Calculated properties

When an O atom (bonded to 3 In and 1 Zn; 3.62 Å from the defect) at interstitial H (charge -1; as a hydroxyl; nearest metals Ga at 2.5 Å, Zn at 2.5 Å, In at 2.6 Å, In at 2.6 Å and Zn at 3.3 Å) in a-InGaZnO4 (cooling rate 3 K/ps) is calculated with r2SCAN meta-GGA (remark: not checked against measurements; a learned potential made the glass; it may ionize in a larger cell; metals trap two of the electrons, and in HSE06 such forms are almost never as stable as charge +1; without the cell's charged background, about 0.2 eV higher per unit of positive charge; with the core hole its sign may differ), the initial-state contribution to the O 1s binding energy shift from the average over O atoms in the defect-free film is 0.71 eV and the initial-state O 1s core-level binding energy shift relative to the same atom in the defect-free structure is 0.01 eV.